I-atom loss on electron ionization of gaseous PH₂I (products: PH₂⁺ + I + 2 e⁻) by PBE0-D3(BJ)//ωB97X-D3(BJ) (remark: not checked against measurements) -> thermodynamic energy threshold E_thr at 0 K 12.17 eV
the reaction CH2CCHCCH2* → CH2CCHCCH* + H* on Al/Ni-terminated NiAl(110) by rev-vdW-DF2 -> stretched C-H bond length in the TS geometry (bond breaking) 1.82 Å, magnitude of the TS imaginary frequency with the slab atoms held fixed 700 cm^-1, net adsorbate charge at the transition state from Bader analysis -2.35 e, ZPE correction to Ea,fwd -0.16 eV
gas-phase reaction HfCpCl3 → HfCl3 + Cp by rev-vdW-DF2//PBE0-D3(BJ) (remark: not checked against measurements) -> enthalpy of reaction at 298 K 412.6 kJ/mol
the reaction Ta(HN(CH3)2)(N(CH3)2)(NH2)* → Ta(N(CH3)2)(NH2)* + HN(CH3)2* on N-terminated ε-TaN(10-11) by rev-vdW-DF2 (remark: this method missed its lab check) -> transition-state energy relative to the adsorbed reactant 0.80 eV
4H-silicon carbide, substitutional Ag impurity at the Si site, on the hexagonal site of Si, net spin 2 μB at charge -1 and 1 μB at charge -2 by DFT (r2SCAN) (remark: the spin is unsure) -> configuration coordinate displacement ΔQ for the -1/-2 transition 0.67 amu^½ Å, max. atomic displacement, -1/-2 0.04 Å
F-43m SiGe host with antimony incorporated at 1.56% of the silicon lattice positions (3.7×10²⁰ cm⁻³), ordered alloy, periodic array of neutral dopants, at the undoped r2SCAN lattice, no spin-orbit coupling by TASK on r2SCAN geometries (remark: not checked against measurements) -> EF relative to the CB edge 0.145 eV
excess Ru atom dissolved in methylated organosilicate (SiCOH), one –CH3 per Si, Fermi level at mid-gap by PBEsol on r2SCAN geometries (remark: not checked against measurements; the glass is a bond-switching model; a higher charge may be more stable) -> energetically favoured charge state 0.00 e
perovskite BaTiO3 with 1 Ba vacancy and 1 O vacancy in 8 formula units, lowest arrangement found, stress-free, space group Cm by r2SCAN+rVV10 (remark: not checked against measurements) -> average Ba bond length 2.807 Å, shortest Ba–X bond (X = any bonded atom) 2.700 Å, effective number of nearest neighbors around Ba 11.2, largest Ba displacement magnitude u_max from ideal positions 0.14 Å, average Ti bond length 1.928 Å, shortest Ti–X bond (X = any bonded atom) 1.801 Å